DFT results

DFT (PBEsol) predicts that MgPd4Zn2Ga (Cmmm) (at 8 GPa) has a density of states N(E) averaged over approximately EF ± 0.4 eV of 0.285 states/eV per atom. SCAN gives ordered InP₀.₅As₀.₅ (P3̄m1, #164) (P3̄m1 site ordering, fraction of unlike pairs = 12%) a density of states N(E) averaged over approximately EF ± 0.4 eV of 0.345 states/eV per atom.